Calculated properties

AlBa₃GeSn₂ (Imm2) was studied in HSE06, where its cell volume per atom equals 35 Å³ per atom.
Cd₃HgS₃Se (P4/mmm) was studied in PBEsol, where its cell volume per atom equals 21 Å³ per atom.